Simulation summary

Within r2SCAN+rVV10, one He atom in amorphous-phase SnO2 (at one cell's bottleneck, in a ring of 4 Sn and 4 O atoms, centred 1.56 Å from the nearest atom of the undisturbed glass, closest contacts He to O 1.96 Å and He to O 1.98 Å, at the transition state) (remark: a learned potential made the glass) is found to have a highest harmonic frequency of the guest (host atoms fixed) of 900 cm-1 and a harmonic wavenumber ν̃ of the 2nd highest guest mode in a rigid glass matrix of 580 cm-1.